Within r2SCAN's bands fitted to HSE06's (with spin-orbit coupling), HfSnO₄ (P2/c, monoclinic) (temperature: 600, bands: hse06, doping: 19) is found to have a band gap (+) or band overlap (−) of the band structure used, in HSE06 with SOC of 5.26 eV.